DFT results

r²SCAN gives LaWMo$_3$N$_5$ (P4mm, No. 99) a net magnetic moment of 0.0 μB per atom.
r²SCAN predicts that Fe$_2$TaTe$_4$ (P$\bar{4}$2m, No. 111) has a net magnetic moment of 0.0 μB per atom.
r²SCANh predicts that LiBeN (P21/c) has a formation energy of -1.0 eV per atom.
PET-MAD, by classical dynamics at 300 K gives CsRbAl2Ti2O8 (P-4) (temperature: 1200) a linear thermal expansion at 300 K in dynamics under a universal potential of 5.8 10⁻⁶/K.
PBEsol+DMFT at 600 K with a fixed double counting, paramagnetic predicts that FeTi2O4 (C2/c) (double counting: fixed, kelvin: 600) has a paramagnet's largest lasting local moment along one axis by DMFT of 3.7 μB and a largest instantaneous local moment along one axis by DMFT of 3.77 μB.
r²SCAN+rVV10 gives CsCoCl$_4$ (C2/c, No. 15) a formation energy of -1.4 eV per atom.
r²SCAN predicts that Y2MnO4 (Pbam) has a formation energy of -3.2 eV per atom.
r²SCAN predicts that BaFe$_2$S$_3$ (Amm2, No. 38) has a formation energy of -1.2 eV per atom.
r²SCAN+rVV10 predicts that TlAuBr$_2$ (I4/mcm, No. 140) has a density of 7.69 g/cm³, an energy above competing phases of 50 meV/atom and a cohesive energy of 2.80 eV/atom.
r²SCAN+rVV10 predicts that BaGeOS2 (Ama2) has a net magnetic moment of 0.0 μB per atom.
HSE06 predicts that Cs2AgWBr6 (Fm-3m, No. 225) has a theoretical least direct gap of 1.98 eV.
r²SCAN predicts that ZrBeSi (P6$_3$/mmc, No. 194) has a formation energy of -0.8 eV per atom.
r²SCAN+rVV10 predicts that NiAs-type IrTe has a net magnetic moment of 0.0 μB per atom.
r²SCAN gives Ba3BiMn3N3 (Fmmm) a density of 6.49 g/cm³, an energy above competing phases of 132 meV/atom and a cohesive energy of 3.93 eV/atom.
r²SCAN gives KLaHf$_2$O$_6$ (R32, No. 155) a net magnetic moment of 0.0 μB per atom.
r²SCAN+rVV10 predicts that HgCdTe2 (I-42d) has a shear modulus of 13 GPa and a Young's modulus of 37 GPa.